Simulation summary

crystal, symmetry, system, method, remark, result
CaSr₂Te₃, "Immm, orthorhombic", -, r2SCAN+rVV10, -, phonon free energy at 50 K 19 meV per atom; phonon free energy at 100 K 12 meV per atom; phonon free energy at 200 K -16 meV per atom; phonon free energy at 298 K -56 meV per atom; phonon free energy at 600 K -223 meV per atom; phonon free energy at 1000 K -504 meV per atom
Zr6Ni16Si7, Fm-3m, -, r2SCAN meta-GGA, -, electron–phonon coupling constant λ 0.24; partial λ of the lowest three phonon branches relative to λ_tot 4 %; superconducting transition temperature 0.00 K; anisotropic T_c 0.00 K; phonon-enhanced Sommerfeld coefficient 44 mJ/(K² mol of formula units); N(E_F) for both spins 0.52 per eV per atom
BaRu2O6, P-31m, at 600 K, r2SCAN meta-GGA, -, lattice contribution to the thermal conductivity along a within one grain of size 100 nm 3.5 W m⁻¹ K⁻¹; lattice contribution to the thermal conductivity along b within one grain of size 100 nm 3.5 W m⁻¹ K⁻¹; lattice thermal conductivity along the c axis within a single 100 nm grain 1.3 W m⁻¹ K⁻¹
Dy2O2S, P-3m1, -, HSE06 hybrid DFT, -, high-frequency dielectric constant 4.59; refractive index (RI) 2.14; double refraction 0.010; R (below E_g) 0.132; electronic polarizability 10.6 Å³ per formula unit
Sc4GeSe3, I4/mmm, -, r2SCAN meta-GGA, without LO-TO splitting, ω_max(Γ) 257 cm^-1
Ba3Zn5In2O11, F-43m, -, r2SCAN meta-GGA, -, Zn–O nearest-neighbor distance 1.92 Å; In–O nearest-neighbor distance 2.17 Å; Ba–O nearest-neighbor distance 2.75 Å
Y2CuGe4O12, P-1, -, r2SCAN and HSE06, -, frequency of the highest polar LO mode 908 cm^-1
Sc₂Ba₃O₅Te, "P4/mmm, tetragonal", -, r2SCAN meta-GGA, -, √⟨u²⟩ per Cartesian component for Ba at 298 K 0.089 Å; √⟨u²⟩ per Cartesian component for Sc at 298 K 0.071 Å; √⟨u²⟩ per Cartesian component for O at 298 K 0.097 Å; √⟨u²⟩ per Cartesian component for Te at 298 K 0.096 Å
Sr₆CaHfB₆O₁₈, "R3̄, rhombohedral", holes, r2SCAN + SOC, "The holes are so heavy that they may hop rather than move in bands, which the calculation assumes", Seebeck coefficient at 300 K and a carrier concentration of 1e+18 cm⁻³ 766 μV K⁻¹; Seebeck coefficient at 300 K and a carrier concentration of 1e+19 cm⁻³ 567 μV K⁻¹; Seebeck coefficient at 300 K and a carrier concentration of 1e+20 cm⁻³ 368 μV K⁻¹; Seebeck coefficient at 300 K and a carrier concentration of 1e+21 cm⁻³ 164 μV K⁻¹
AlAgSe₂, "P4₂/m, tetragonal", holes, r2SCAN + SOC, -, Seebeck coefficient at 600 K and a carrier concentration of 1e+18 cm⁻³ 616 μV K⁻¹; Seebeck coefficient at 600 K and a carrier concentration of 1e+19 cm⁻³ 418 μV K⁻¹; Seebeck coefficient at 600 K and a carrier concentration of 1e+20 cm⁻³ 228 μV K⁻¹; Seebeck coefficient at 600 K and a carrier concentration of 1e+21 cm⁻³ 84 μV K⁻¹
Ag2Cr2GeS6, C2/m, at 300 K, r2SCAN meta-GGA, -, frequency at which the normalised accumulated lattice thermal conductivity reaches 50% 88 cm^-1; frequency at which the normalised accumulated lattice thermal conductivity reaches 90% 171 cm^-1
NbNaO₂, "P6₃/mmc, hexagonal", -, HSE06 hybrid DFT, -, high-frequency dielectric constant 7.68; refractive index (RI) 2.77; double refraction 1.357; R (below E_g) 0.221; electronic polarizability 7.18 Å³ per formula unit